Formula & Symmetry & Method & Remark & Formation energy [eV per atom] \\
\hline
Hf5Hg4Al & P4/mmm & PBEsol+SOC & - & -0.27 \\
GaIn$_4$As$_2$Sb$_3$ & I$\bar{4}$m2 & vdW-DF2 & - & -0.14 \\
TaV$_3$Ir$_2$Co$_4$ & Pmn2$_1$ & PBEsol & - & -0.30 \\
Sn$_4$Se$_5$S & C2/m & r²SCAN-L & doubtful: it includes the strain energy of another functional's geometry & -0.36 \\
cubic perovskite AgZnF$_3$ & - & LDA & - & -2.06 \\
HfZr$_3$Ti$_3$Ga & P3m1 & SOGGA & - & -0.08 \\
CrRuFeAl & F-43m & PBEsol & - & -0.23 \\
LaRuOsSi$_2$ & I$\bar{4}$m2 & PET-OMat-S (machine-learned potential) & - & -0.79 \\